At the GAM level, the (11-20) surface plane of La2RhPtP2 (P-6m2) (4.1 Å thick layer) shows a density of states within about 0.2 eV of the Fermi energy of 0.818 states/eV per atom.